Calculated properties

Crystal  Space group  Method  Computed E_gap [eV]
LuCuS2  Pnma, orthorhombic  HSE  2.71